{"compound": "GaFe₂Y₂", "space_group": "No. 71", "method": "r²SCAN", "density [g/cc]": 6.051, "mean nearest-neighbor separation [Å]": 2.682, "a [Å]": 4.183, "lattice parameter b [Å]": 5.338, "cell parameter along the c axis [Å]": 8.830, "⟨dNN⟩ (Fe site, 10-fold coordination) [Å]": 2.846}
{"compound": "TiHfBS", "space_group": "No. 164", "method": "r²SCAN", "density [g/cc]": 7.654, "mean nearest-neighbor separation [Å]": 2.371, "a [Å]": 3.390, "cell parameter along the c axis [Å]": 11.74, "⟨dNN⟩ (B site, 6-fold coordination) [Å]": 2.309}
{"compound": "W₂ZrB₂", "space_group": "No. 139", "method": "PBEsol", "density [g/cc]": 12.35, "mean nearest-neighbor separation [Å]": 2.210, "a [Å]": 3.605, "cell parameter along the c axis [Å]": 9.946, "⟨dNN⟩ (W site, 8-fold coordination) [Å]": 2.481}
{"compound": "PtRhRuNb", "space_group": "No. 47", "method": "r²SCAN", "density [g/cc]": 13.83, "mean nearest-neighbor separation [Å]": 2.722, "a [Å]": 3.815, "lattice parameter b [Å]": 3.882, "cell parameter along the c axis [Å]": 3.987, "⟨dNN⟩ (Nb site, 12-fold coordination) [Å]": 2.754}
{"compound": "CoMnTe", "space_group": "No. 216", "method": "PBEsol", "density [g/cc]": 8.356, "mean nearest-neighbor separation [Å]": 2.498, "a [Å]": 5.768, "⟨dNN⟩ (Co site, 8-fold coordination) [Å]": 2.498}
{"compound": "PbScMg₂", "space_group": "No. 123", "method": "r²SCAN", "density [g/cc]": 5.548, "mean nearest-neighbor separation [Å]": 3.122, "a [Å]": 4.415, "cell parameter along the c axis [Å]": 4.619, "⟨dNN⟩ (Pb site, 12-fold coordination) [Å]": 3.170}
{"compound": "AuCuPd₂", "space_group": "No. 123", "method": "PBEsol", "density [g/cc]": 13.70, "mean nearest-neighbor separation [Å]": 2.634, "a [Å]": 2.791, "cell parameter along the c axis [Å]": 7.366, "⟨dNN⟩ (Cu site, 12-fold coordination) [Å]": 2.652}
{"compound": "ordered AuGaSe₀.₅S₁.₅", "space_group": "No. 8", "method": "r²SCAN", "density [g/cc]": 5.984, "mean nearest-neighbor separation [Å]": 2.321, "a [Å]": 7.706, "lattice parameter b [Å]": 7.709, "cell parameter along the c axis [Å]": 7.589, "conventional unit-cell parameter β [degrees]": 119.3}
{"compound": "Ir₃Co", "space_group": "No. 123", "method": "PBEsol", "density [g/cc]": 19.99, "mean nearest-neighbor separation [Å]": 2.652, "a [Å]": 3.750, "cell parameter along the c axis [Å]": 3.754, "⟨dNN⟩ (Co site, 12-fold coordination) [Å]": 2.653}
{"compound": "V₂ZrN₃", "space_group": "No. 155", "method": "r²SCAN", "density [g/cc]": 6.729, "mean nearest-neighbor separation [Å]": 2.089, "a [Å]": 5.024, "cell parameter along the c axis [Å]": 15.92, "⟨dNN⟩ (V site, 6-fold coordination) [Å]": 2.100}
{"compound": "Sr₂SiAl₇", "space_group": "No. 115", "method": "PBEsol", "density [g/cc]": 3.030, "mean nearest-neighbor separation [Å]": 2.773, "a [Å]": 4.439, "cell parameter along the c axis [Å]": 10.90, "⟨dNN⟩ (Si site, 4-fold coordination) [Å]": 2.610}
{"compound": "barium yttrium oxide (BaY₂O₄)", "space_group": "No. 63", "method": "r²SCAN", "density [g/cc]": 5.691, "mean nearest-neighbor separation [Å]": 2.312, "a [Å]": 3.429, "lattice parameter b [Å]": 11.31, "cell parameter along the c axis [Å]": 11.41, "⟨dNN⟩ (Y site, 6-fold coordination) [Å]": 2.316}
{"compound": "CdAu", "space_group": "No. 166", "method": "r²SCAN", "density [g/cc]": 13.54, "mean nearest-neighbor separation [Å]": 2.931, "a [Å]": 3.060, "⟨dNN⟩ (Cd site, 12-fold coordination) [Å]": 2.995, "measured": "CdAu (trigonal, P31m): density 14.02 g/cm³ (298 K, X-ray density, X-ray diffraction)"}
{"compound": "HfCu4Ga", "space_group": "F-43m", "method": "r²SCAN", "density [g/cc]": 10.25, "mean nearest-neighbor separation [Å]": 2.571, "a [Å]": 6.879, "⟨dNN⟩ (Ga site, 16-fold coordination) [Å]": 2.883}
{"compound": "Bi₂Mn₂Sr", "space_group": "No. 164", "method": "r²SCAN", "remark": "not the ground state", "density [g/cc]": 6.602, "mean nearest-neighbor separation [Å]": 2.998, "a [Å]": 4.743, "cell parameter along the c axis [Å]": 7.947, "⟨dNN⟩ (Sr site, 6-fold coordination) [Å]": 3.426}
{"compound": "ordered Zr₀.₅Hf₀.₅Se₂", "space_group": "No. 12", "method": "r²SCAN+rVV10", "density [g/cc]": 6.375, "mean nearest-neighbor separation [Å]": 2.673, "a [Å]": 14.01, "lattice parameter b [Å]": 3.769, "cell parameter along the c axis [Å]": 6.530, "conventional unit-cell parameter β [degrees]": 117.8}